thermal ALD of Pt on Pt(111) from Pt(CH3)2(CO)2, then CH3OH, doses: 10 Pa for 2 s then 100 Pa for 10 s, with 5 s purges by a mean-field microkinetic model on optB88-vdW//rev-vdW-DF2 (worse than guessing on published processes) (remark: this model missed its lab check; the model has no sink for the precursor's carbon, so any that stays limits growth; saturation is unsure, as dense layers rebuild the surface; no growth of Pt, with solid C favoured; that may be false, as this functional puts deposition too far uphill) → net Pt gain per ALD cycle at a substrate temperature of 100 °C 0.00 atoms/nm², net Pt gain per ALD cycle at a substrate temperature of 200 °C 0.00 atoms/nm², net Pt gain per ALD cycle at a substrate temperature of 300 °C 0.00 atoms/nm², net Pt gain per ALD cycle at a substrate temperature of 400 °C 0.00 atoms/nm²